DFT results

rVV10 run on Bi2OS2 [C2/m], sheet, 2 layers finished: ionization potential = 5.39 eV
WC run on Rh, (0 0 1)-oriented surface, thickness t = 17.0 Å finished: density of states within about 0.2 eV of the Fermi level = 1.414 states/eV per atom